Calculated properties

O at an interstitial site in amorphous InGaZnO₄ formed by cooling at 270 K/ps, at a site where it rests at charge 0 as a peroxide ion, with O bonded to Zn at 2.00 Å, In at 2.09 Å, and O bonded to In at 2.12 Å, Zn at 2.27 Å, Zn at 2.32 Å
functional: DD-PBE0
remark: a learned potential made the glass; not checked against measurements, and a related check on crystals missed; a single hole may be bound too weakly; one site in one model; includes a lasting rearrangement of the glass
(0/-) charge transition level below the CBM: 1.73 eV
(-/2-) charge transition level below the CBM: 1.31 eV
(0/-) charge transition level above the VBM: 1.51 eV
(-/2-) charge transition level above the VBM: 1.92 eV

oxygen interstitial (O_i) in amorphous In-Ga oxide with In:Ga = 3:1, site with a peroxide configuration at q = 0, O–Ga = 2.07 Å and O–In = 2.25, 2.61 Å on one O, O–In = 2.05, 2.19 Å on the other
functional: HISS
remark: a learned potential made the glass; not checked against measurements, and a related check on crystals missed; a single hole may be bound too weakly; one site in one model
(0/-) charge transition level below the CBM: 1.02 eV
(-/2-) charge transition level below the CBM: 1.01 eV
(0/-) charge transition level above the VBM: 2.21 eV
(-/2-) charge transition level above the VBM: 2.21 eV

N occupying the oxygen site in amorphous 1:4:1 In-Ga-Zn oxide, O site originally coordinated by three Ga atoms at 1.83, 1.92 and 2.15 Å
functional: DD-PBE0
remark: a learned potential made the glass; not checked against measurements, and a related check on crystals missed; a single hole may be bound too weakly; one site in one model
(0/-) charge transition level below the CBM: 1.75 eV
(0/-) charge transition level above the VBM: 2.38 eV

F occupying the oxygen site in amorphous 1:3:6 In-Ga-Zn oxide, fourfold oxygen site, bonds of 1.92 and 1.97 Å to Zn, 2.03 Å to Ga and 2.23 Å to In before defect formation
functional: HISS
remark: a learned potential made the glass; not checked against measurements; one site in one model; the ion has left its site, so it's more like an interstitial near a neutral vacancy; a lower form of another sort isn't counted
(+/-) charge transition level below the CBM: -0.07 eV

hydrogen interstitial (H_i) in amorphous In-Zn oxide with In:Zn = 2:1, structure 5, 168 atoms per cell
functional: HSE06 hybrid DFT
remark: a learned potential made the glass; not checked against measurements; the RPA puts such levels lower in energy; the trap may ionise in a larger cell
thermodynamic (+1/-1) level measured downwards from the conduction band minimum, with the site optimized separately for each charge state: -1.01 eV

self-trapped holes (a peroxide at charge +2) in amorphous In-Ga oxide (In:Ga = 1:2), on atoms within a few Å of an O site at the top of the valence band, originally bonded to Ga at 1.84 Å, Ga at 1.87 Å, Ga at 1.89 Å
functional: DD-PBE0
remark: a learned potential made the glass; not checked against measurements, and a related check on crystals missed; a single hole may be bound too weakly; one site in one model
(2+/+) charge transition level below the CBM: 1.90 eV
(+/0) charge transition level below the CBM: 2.97 eV
(2+/+) charge transition level above the VBM: 2.17 eV
(+/0) charge transition level above the VBM: 1.09 eV

oxygen interstitial (O_i) in amorphous Ga-Zn oxide with Ga:Zn = 2:1, site whose relaxed geometry at charge 0 is a peroxide anion, cation neighbors Ga at 1.85 and 1.97 Å for one O, Zn at 2.03 Å and Ga at 2.13 Å for its partner
functional: DD-PBE0
remark: a learned potential made the glass; not checked against measurements, and a related check on crystals missed; one site in one model
(0/2-) charge transition level below the CBM: 2.00 eV
(0/2-) charge transition level above the VBM: 2.17 eV

N occupying the oxygen site in amorphous 5:1:6 In-Ga-Zn oxide, threefold O site in the pristine host, with Ga at 1.82 Å and In at 2.15 and 2.16 Å
functional: HSE06 hybrid DFT
remark: a learned potential made the glass; not checked against measurements, and a related check on crystals missed; the RPA puts such levels lower in energy; one site in one model; may include the glass's own relaxation
(+/-) charge transition level below the CBM: 0.16 eV

N occupying the oxygen site in amorphous 1:2:1 In-Ga-Zn oxide, O site originally coordinated by three Ga atoms at 1.82, 1.85 and 2.09 Å
functional: HSE06 hybrid DFT
remark: a learned potential made the glass; not checked against measurements, and a related check on crystals missed; the RPA puts such levels lower in energy; one site in one model; includes a lasting rearrangement of the glass
(+/-) charge transition level below the CBM: 0.55 eV

N-for-O substitution in amorphous In-Ga oxide with 1 In to every 5 Ga, at the oxygen site bound to gallium at 1.87 and 1.94 Å and to indium at 2.16 Å before defect formation
functional: r2SCAN meta-GGA
remark: a learned potential made the glass; not checked against measurements, and a related check on crystals missed; the RPA puts such levels lower in energy; one site in one model; includes a lasting rearrangement of the glass
(+/-) charge transition level below the CBM: 1.27 eV

N-for-O substitution in amorphous In-Ga oxide with 2 In to every 1 Ga, threefold O site in the pristine host, with Ga at 1.83 Å and In at 2.11 and 2.19 Å
functional: r2SCAN meta-GGA
remark: a learned potential made the glass; not checked against measurements, and a related check on crystals missed; a single hole may be bound too weakly; one site in one model
(+/0) charge transition level below the CBM: 0.84 eV
(0/-) charge transition level below the CBM: 0.11 eV
(+/0) charge transition level above the VBM: 0.70 eV
(0/-) charge transition level above the VBM: 1.43 eV

F occupying the oxygen site in amorphous 1:1:2 In-Ga-Zn oxide, where the removed O had bonds to Ga (1.92 Å), Zn (1.94 and 2.03 Å) and In (2.20 Å)
functional: r2SCAN meta-GGA
remark: a learned potential made the glass; not checked against measurements; one site in one model; in a larger cell the conduction band may take its electrons; the ion has left its site, so it's more like an interstitial near a neutral vacancy; includes a lasting rearrangement of the glass
(+/-) charge transition level below the CBM: -0.83 eV